C₂₀H₁₂FeN₈Pt (space group P1̄, No. 2) was studied in r2SCAN+rVV10, where its electric field gradient Vzz at Fe equals -2.31 ×10²¹ V/m² and its EFG asymmetry parameter η at the Fe site equals 0.23. NbVCTe2 (space group P3m1) was studied in r2SCAN+rVV10, where its interband part of Im ε(ω) at a photon energy of 0.5 eV equals 44, its interband part of Im ε(ω) at a photon energy of 0.75 eV equals 34, its interband part of Im ε(ω) at a photon energy of 1 eV equals 22, its interband part of Im ε(ω) at a photon energy of 1.25 eV equals 18, its interband part of Im ε(ω) at a photon energy of 1.5 eV equals 18 and its interband part of Im ε(ω) at a photon energy of 2 eV equals 16. Within DFT (r2SCAN), BiInTi₆ (space group Pm3̄, No. 200) is found to have a magnitude of ms(Ti) with SOC of 0.79 μ_B and a spin contribution to the total magnetic moment with SOC of 6.76 μB per formula unit. ZnCu₃Ca₂Ge₄ (space group P4̄m2, No. 115) was studied in DFT (r2SCAN), where its unscreened intraband plasma energy equals 5.22 eV, its lowest of the three principal unscreened plasma energies equals 3.97 eV, its position of the lowest plasmon resonance equals 14.54 eV, its plasmonic quality factor −ε1/ε2 at 633 nm equals 0.55, its solar absorptivity of the opaque material equals 39 % and its fraction of daylight transmitted by a 10-nm-thick film equals 46 %. Within DFT (r2SCAN), Mg2Ru2Ge (space group P4/mbm) is found to have an absolute value of the nuclear quadrupole coupling constant of ruthenium of 32.0 MHz, a highest zero-field quadrupole resonance frequency of the Ru nuclei of 8.52 MHz, an electric field gradient Vzz at Ge of 22.4 ×10²¹ V/m², an EFG asymmetry parameter η at the Ge site of 0.00, an absolute value of the nuclear quadrupole coupling constant of germanium of 106 MHz and a highest zero-field quadrupole resonance frequency of the Ge nuclei of 17.7 MHz. ZnRh₄La₂Si₃ (space group P4̄m2, No. 115) was studied in DFT (r2SCAN), where its bulk elastic modulus equals 146 GPa. PuNiLaO₆ (space group P3̄1c, No. 163) was studied in r2SCAN+U, where its valence-band separation Ev1 − Ev2 within the VBM spin channel equals 0.11 eV. Ni (space group I4/mmm) was studied in hybrid DFT (HSE06), where its calculated electronic band gap equals 0.00 eV. Experimentally, Ni (phase not stated) has a band gap of 0 eV (a metal, no gap).